crystal	symmetry	theory	result
rutile SnO2	P4_2/mnm	r2SCAN+rVV10	frequency of the lowest-lying optical mode 111 cm-1; highest phonon frequency at Γ with the non-analytical term correction 772 cm-1; total hyperbolic bandwidth 306 cm-1
Ti2O3(CNO)2	Cm	r2SCAN+rVV10	frequency of the lowest-lying optical mode 93 cm-1; highest phonon frequency at Γ with the non-analytical term correction 2270 cm-1; total hyperbolic bandwidth 710 cm-1; lowest polar phonon frequency 93 cm-1
PbC4O4	I4/mcm	r2SCAN+rVV10	frequency of the lowest-lying optical mode 65 cm-1; highest phonon frequency at Γ with the non-analytical term correction 1809 cm-1; total hyperbolic bandwidth 222 cm-1; lowest polar phonon frequency 78 cm-1
AgLaBaCl6	P3	r2SCAN+rVV10	frequency of the lowest-lying optical mode -2 cm-1; highest phonon frequency 236 cm-1
HgHfS3	C2/m	r2SCAN+rVV10	frequency of the lowest-lying optical mode -30 cm-1; highest phonon frequency at Γ with the non-analytical term correction 411 cm-1
Bi2CaNa4	R-3m	r2SCAN+rVV10	frequency of the lowest-lying optical mode 49 cm-1; highest phonon frequency at Γ with the non-analytical term correction 212 cm-1; frequency of Ca vibrating in phase with its periodic images 133 cm-1
β-BiAgSe2	-	r2SCAN+rVV10	frequency of the lowest-lying optical mode 66 cm-1; highest phonon frequency at Γ with the non-analytical term correction 163 cm-1
NbO2Cl	Ama2	r2SCAN+rVV10	frequency of the lowest-lying optical mode 70 cm-1; highest phonon frequency at Γ with the non-analytical term correction 929 cm-1; total hyperbolic bandwidth 497 cm-1; lowest polar phonon frequency 88 cm-1
LiAlC2N4	P2/m	r2SCAN+rVV10	frequency of the lowest-lying optical mode 237 cm-1; highest phonon frequency at Γ with the non-analytical term correction 2317 cm-1; total hyperbolic bandwidth 583 cm-1
Pd3Cs2S4	Fmmm	r2SCAN+rVV10	frequency of the lowest-lying optical mode 55 cm-1; highest phonon frequency at Γ with the non-analytical term correction 358 cm-1
PdSiSe	P2_13	r2SCAN+rVV10	frequency of the lowest-lying optical mode 116 cm-1; highest phonon frequency at Γ with the non-analytical term correction 372 cm-1
CsPbBr3	P4/mbm	r2SCAN+rVV10	frequency of the lowest-lying optical mode 6 cm-1; highest phonon frequency 158 cm-1
Be2OsC6N6	P1	r2SCAN+rVV10	frequency of the lowest-lying optical mode 135 cm-1; highest phonon frequency at Γ with the non-analytical term correction 2249 cm-1; total hyperbolic bandwidth 495 cm-1; lowest polar phonon frequency 173 cm-1
ScZnKSe3	Cmcm	r2SCAN+rVV10	frequency of the lowest-lying optical mode 50 cm-1; highest phonon frequency at Γ with the non-analytical term correction 289 cm-1; total hyperbolic bandwidth 146 cm-1; lowest polar phonon frequency 91 cm-1
fcc NiH	-	r2SCAN	frequency of the lowest-lying optical mode 543 cm-1; highest zone-centre vibrational wavenumber excluding the longitudinal-optical (LO) shift 543 cm-1; vibrational frequency of H with all other atoms fixed 538 cm-1
VKBr6	C2/c	r2SCAN+rVV10	frequency of the lowest-lying optical mode 21 cm-1; highest phonon frequency at Γ with the non-analytical term correction 280 cm-1; frequency of K vibrating in phase with its periodic images 73 cm-1
Mo2O6·H2O	P-1	r2SCAN+rVV10	frequency of the lowest-lying optical mode 69 cm-1; highest phonon frequency at Γ with the non-analytical term correction 3607 cm-1
KRbSe	P-62m	r2SCAN+rVV10	frequency of the lowest-lying optical mode 31 cm-1; highest phonon frequency at Γ with the non-analytical term correction 160 cm-1; frequency of K vibrating in phase with its periodic images 84 cm-1
TbB3O6	C2/c	r2SCAN+rVV10	frequency of the lowest-lying optical mode 104 cm-1; highest phonon frequency at Γ with the non-analytical term correction 1597 cm-1; total hyperbolic bandwidth 779 cm-1; lowest polar phonon frequency 154 cm-1
RbSbTe2	R-3m	r2SCAN+rVV10	frequency of the lowest-lying optical mode 54 cm-1; highest phonon frequency at Γ with the non-analytical term correction 165 cm-1
SnCs2Se3	C2/m	r2SCAN+rVV10	frequency of the lowest-lying optical mode 15 cm-1; highest phonon frequency at Γ with the non-analytical term correction 283 cm-1; frequency of Cs vibrating in phase with its periodic images 55 cm-1
ZrBa2SeS3	Immm	r2SCAN+rVV10	frequency of the lowest-lying optical mode 18 cm-1; highest phonon frequency at Γ with the non-analytical term correction 431 cm-1
Pb2OsC6N6	P-3	r2SCAN+rVV10	frequency of the lowest-lying optical mode 65 cm-1; highest phonon frequency at Γ with the non-analytical term correction 2181 cm-1; total hyperbolic bandwidth 90 cm-1; lowest polar phonon frequency 75 cm-1
MgPbS2	R-3m	r2SCAN	frequency of the lowest-lying optical mode 76 cm-1; lowest polar phonon frequency 76 cm-1; Reststrahlen band width (Re ε < 0) within 30–330 cm⁻¹ 91 cm-1